Simulation summary

additional Ar atom in a-Ti35Al15N50, results from individual cells averaged / r2SCAN on a learned potential's geometries (remark: an unconverged hop may be higher; a learned potential made the glass) / ⟨l⟩ along the easiest endless path: 1.4 Å
additional O atom in a-Cu50Zr50, results from individual cells averaged / r2SCAN on a learned potential's geometries (remark: a learned potential made the glass) / ⟨l⟩ along the easiest endless path: 1.6 Å